| crystal | symmetry | system | expt. | functional | remark | average electron effective mass [m_e] |
|---|---|---|---|---|---|---|
| HfZr₂SiO₈ | Pmm2 | - | - | PBE | - | 0.40 |
| ScY2Al2N5 | R3m | - | - | PBEsol | - | 0.30 |
| w-BN | P63mc | -0.8% biaxial strain in the (11-20) plane | - | PBE | - | 0.42 |
| SnGeSSe | Pm | - | - | LDA | - | 0.44 |
| alpha-LiFeO2-type LiInO₂ | - | +1.2% (001) biaxial strain | - | RPBE | - | 0.28 |
| Na₂MgSe₂ | Ibam | - | - | PBEsol | - | 0.21 |
| Cd₄Zn₄STe₇ | Cm | - | - | PBE | - | 0.07 |
| InAlSeTe | P3m1 | +1.6% (0001) biaxial strain, out-of-plane dimension fixed | - | GLLB-SC | - | 0.16 |
| ordered Si₀.₅Ge₀.₅ | Pm | uniaxial strain ∥ [010]: +1.6%, transverse dimensions constant | - | PW91 | doubtful: the gap is so narrow that the bands may be inverted | 0.13 |
| In2GaAlO6 | P-6m2 | at 2 GPa | - | PBEsol | - | 0.25 |
| Mg₃H₄O₅ | P-3m1 | - | - | rev-vdW-DF2 | - | 0.44 |
| GeHf₅N₈ | I-4 | - | - | r²SCAN | - | 0.95 |
| InAlO3 | Cm | - | - | PW91 | - | 0.25 |
| CdSnO₃ | R32 | - | - | PBE+D3 | - | 0.15 |
| Ga₂Al₂SiO₈ | Cm | +1.5% (001) biaxial strain | - | LDA | - | 0.36 |
| rhombohedral perovskite KNbO₃ | - | uniaxial strain ε = +2% along [11-20] | - | PBEsol | - | 0.49 |
| Li₂TeO₃ | Cc | +0.5% (100) biaxial strain | - | mBJ | - | 1.32 |
| Ge₅Si₉ | R3m | - | - | AM05 | - | 0.28 |
| PbMgSe₂ | Cm | - | - | mBJ | - | 0.18 |
| HfNiSi | F-43m | - | - | PBE | - | 0.65 |
| CaPbZr2S6 | Pmm2 | - | - | PBEsol | doubtful | 0.34 |
| PbGeSiO6 | P2 | - | - | LAK | - | 0.62 |
| W₂Mo₂S₇Se | Pm | -2.4% (001) biaxial strain | - | PBE+D3(BJ) | doubtful | 0.71 |
| ordered Ga₀.₂₅Al₀.₇₅N | Cm | -1.5% (001) biaxial strain | - | PBEsol | - | 0.28 |
| Pb₃ZrTi₂O₉ | P4mm | - | - | PBE | - | 0.97 |
| MgZrTa₂O₈ | Cm | - | - | PBEsol | - | 1.42 |
| CsPbClBr2 | P4/mmm | - | - | WC | - | 0.17 |
| 1T-SnSe₂ | P-3m1 | under +5.4% shear between [1-100] and [0001] | unstrained SnSe2 (trigonal, P-3m1): electron mass = 2.9 m_e (density-of-states) | TASK | doubtful | 0.37 |
| ZrSi5N8 | I-4 | - | - | LDA | doubtful | 1.12 |
| Na₂TaNbO₆ | R3 | uniaxial strain ε = -0.5% along [0001] | - | PBE | - | 0.71 |
| SnC | P6₃mc | +1% (0001) biaxial strain | - | r²SCAN | - | 0.09 |
| KSc2AgTe4 | P2/m | - | - | PBEsol | doubtful | 0.44 |